Computed values

The Si–Sb complex ($\mathrm{Si_{i}}$–$\mathrm{Sb_{Si}}$) in silicon (charge 0, spin 1/2, about Cs symmetry, nucleus: Si with 4 Si at 2.33 to 2.40 Å, 3.21 Å from the atom with the most spin, mean of 2 alike) was studied in PBEsol on HSE06 geometries, where its net spin on the atom (in its Voronoi cell) equals 0.020 electrons.
w-GaN:Nd with Nd at 4.17% of cation sites (stress-free, one Ga$_{46}$Nd$_{2}$N$_{48}$ SQS, homogeneous ferroelectric reversal along the path through the layered-hexagonal nonpolar reference) was studied in DFT-PBEsol (remark: not checked against measurements), where its switching barrier equals 438.8 meV per formula unit, its energy of the reversed state relative to the start, with the dopants left in place equals 0.0 meV per formula unit and its spontaneous polarization (half the charge switched along c) equals 130.6 μC/cm².
the gas-phase reaction MoHCp(CO)3 → MoH(CO)3 + Cp was studied in r2SCAN-D4//PBE0-D3(BJ) (remark: not checked against measurements), where its reaction enthalpy at 298 K equals 465.3 kJ/mol.
Within rev-vdW-DF2, the reaction cyclo[CH(SiI2)CHCHCHCH]* → cyclo[CH(SiI)CHCHCHCH]* + I* on Si-terminated TiSi(210) (axes b < c < a) (remark: not checked against measurements) is found to have a reaction energy (each species adsorbed separately) of 0.01 eV.